PBE predicts that MgZnSc3AlO8 (R3m) (remark: doubtful: it includes the strain energy of another functional's geometry) has an energy of mixing from MgZnAl4O8 and MgZnSc4O8 in the F-43m structure of 35.54 meV/atom.